Calculated properties

Within SOGGA, AlZr2C (Cmcm) is found to have an average DOS within approximately ±0.4 eV of the Fermi level of 0.418 states/eV per atom.

Within r2SCAN+rVV10, N substituting for O (2-fold site) in Li2SO4 (Cmcm) (1 in 24) is found to have a net μ_spin per cell of 1 μ_B and a largest single-site spin moment (m_max) of 0.527 μ_B.

The (010) surface of Ca2NiCuSn4 (Amm2) (10.9 Å film) was studied in LDA, where its vacuum work function equals 4.0 eV.

Within TM, the Fe2ErB2 (100) surface (I4/mmm) (thickness t = 3.6 Å) is found to have a vacuum work function of 3.1 eV.

Within GGA-PBEsol, a neutral Si vacancy in CaPd2GeSi (P4/nmm) (40-atom cell) is found to have an average DOS within approximately ±0.4 eV of the Fermi level of 0.477 states/eV per atom.

Ag2Au5Pd2 (C2/m) was studied in rev-vdW-DF2, where its average DOS within approximately ±0.2 eV of the Fermi level equals 0.332 states/eV per atom.

Neutral antisite As on the Rh sublattice (AsRh) (12-fold site) in Rh6SrAs4 (P-6m2) (33 atoms per supercell) was studied in HSE12s, where its average DOS within approximately ±0.4 eV of the Fermi level equals 0.369 states/eV per atom.

Within GGA-PBEsol, the Au4SrBa (11-20) surface (P6/mmm) (thickness t = 4.8 Å) is found to have an average DOS within approximately ±0.2 eV of the Fermi level of 0.333 states/eV per atom.